Ta3Mo5 in I4/mmm, (100) surface, 9.0 Å film by HSE06 => density of states within about 0.2 eV of the Fermi energy 0.589 states/eV per atom
CuAsO4 in C2/c, neutral Cu-on-As antisite, 36-atom cell by PBEsol => total spin magnetic moment of the cell 4 μ_B, highest spin magnetic moment among all atomic sites 0.928 μ_B